Formula; Case; Functional; Density of states within about 0.2 eV of the Fermi level [states/eV per atom]; Mean Fermi velocity [10⁵ m/s]; Drude plasma energy (mean over directions) [eV]; Drude plasma energy (in the basal plane) [eV]; Drude plasma energy (along c) [eV]; Resistivity times mean free path, ρλ (mean over directions) [10⁻¹⁶ Ω m²]
beta-brass (CuZn); biaxial ε∥ = -2%, (111) plane; DFT (PBEsol); 0.239; 13.03; 9.812; 9.830; 9.775; 6.972